aqueous [VO2F(OH)]⁻, tetrahedral, singlet by ωB97M-V/SMD//B3LYP-D4 with no outer waters => V–F Wiberg bond index 0.60, smallest V–O Wiberg index among the oxo groups 1.71, WBI_max(V=O) 1.72, Wiberg bond order of the V–hydroxide bond 0.80